Computed values

1. LaN$_{3}$O$_{6}$ (space group R3m), point defect C$_{\mathrm{N}}$, 6.67% C: PBEsol net spin magnetic moment per cell 0.936 Bohr magnetons, highest spin magnetic moment among all atomic sites 0.053 Bohr magnetons
2. NaYS$_{2}$ (sodium yttrium sulfide) (space group R$\bar{3}$m), neutral point defect V$_{\mathrm{Y}}$, 28-atom cell: PBE (remark: doubtful: the moment doesn't fit the electron count, so bands are partly filled on this k-mesh) net spin magnetic moment per cell 2.847 Bohr magnetons, highest spin magnetic moment among all atomic sites 0.204 Bohr magnetons
3. SnGeSi4N8 (space group R3m), neutral N vacancy (next to 1 Ge and 3 Si), 28-atom cell: HSEsol (remark: doubtful) net spin magnetic moment per cell 0.104 Bohr magnetons, highest spin magnetic moment among all atomic sites 0.017 Bohr magnetons
4. zincblende CdSe (space group F$\bar{4}$3m), point defect Mn$_{\mathrm{Cd}}$, 25% Mn: PBEsol net spin magnetic moment per cell 5 Bohr magnetons, highest spin magnetic moment among all atomic sites 4.205 Bohr magnetons
5. CaZn$_{3}$O$_{4}$ (calcium zinc oxide) (space group R3m), point defect F$_{\mathrm{O}}$ (site 2 of 4), 25% F: HSE06+D3(BJ) (remark: doubtful) net spin magnetic moment per cell 0.360 Bohr magnetons, highest spin magnetic moment among all atomic sites 0.042 Bohr magnetons
6. ordered Sc$_{0.6}$In$_{0.4}$N (space group R$\bar{3}$m), point defect Ti$_{\mathrm{Sc}}$ (site 1 of 2), 16.7% Ti: PBEsol (remark: doubtful) net spin magnetic moment per cell 0.126 Bohr magnetons, highest spin magnetic moment among all atomic sites 0.071 Bohr magnetons
7. ordered MgS$_{0.25}$Se$_{0.75}$ (space group Pm), point defect Sb$_{\mathrm{S}}$, 1 in 4: PBEsol net spin magnetic moment per cell 1 Bohr magnetons, highest spin magnetic moment among all atomic sites 0.261 Bohr magnetons
8. ordered W$_{0.5}$Mo$_{0.5}$SSe (space group P$\bar{6}$m2), neutral point defect W$_{\mathrm{Se}}$, 24-atom cell: HSE06 (remark: doubtful) net spin magnetic moment per cell 0.500 Bohr magnetons, highest spin magnetic moment among all atomic sites 0.605 Bohr magnetons
9. ordered MgSn$_{0.25}$Ge$_{0.25}$Si$_{0.5}$N$_{2}$ (space group P1), neutral point defect V$_{\mathrm{Si}}$ (site 1 of 2), 32-atom cell: LDA net spin magnetic moment per cell 2 Bohr magnetons, highest spin magnetic moment among all atomic sites 0.656 Bohr magnetons
10. CdPtF6 (space group R-3), In substituting for Cd, 1 in 4: PBEsol (remark: doubtful) net spin magnetic moment per cell 0.411 Bohr magnetons, highest spin magnetic moment among all atomic sites 0.062 Bohr magnetons
11. B$_{6}$P$_{5}$As (space group Cm), neutral point defect V$_{\mathrm{P}}$ (site 4 of 5), 36-atom cell: r2SCAN net spin magnetic moment per cell 1.001 Bohr magnetons, highest spin magnetic moment among all atomic sites 0.193 Bohr magnetons
12. TaWO$_{4}$ (tantalum tungsten oxide) (space group P$\bar{6}$m2), vanadium on the Ta site, 1 in 4: HSE06 net spin magnetic moment per cell 2.091 Bohr magnetons, highest spin magnetic moment among all atomic sites 1.385 Bohr magnetons
13. GeCS$_{4}$ (space group I$\bar{4}$), point defect Sb$_{\mathrm{Ge}}$, 1 in 5: r2SCAN net spin magnetic moment per cell 0.999 Bohr magnetons, highest spin magnetic moment among all atomic sites 0.140 Bohr magnetons
14. α-Li$_{3}$N, neutral point defect V$_{\mathrm{N}}$, 32-atom cell: HSE06 (remark: doubtful) net spin magnetic moment per cell 0.250 Bohr magnetons, highest spin magnetic moment among all atomic sites 0.035 Bohr magnetons
15. MnS (space group Cmc21), Se substituting for S, 1 in 16: optB88-vdW net spin magnetic moment per cell 0.000 Bohr magnetons, highest spin magnetic moment among all atomic sites 4.089 Bohr magnetons
16. ordered MnSe$_{0.5}$Te$_{0.5}$ (space group Cm), neutral point defect V$_{\mathrm{Se}}$, 32-atom cell: PBE net spin magnetic moment per cell 0.000 Bohr magnetons, highest spin magnetic moment among all atomic sites 4.212 Bohr magnetons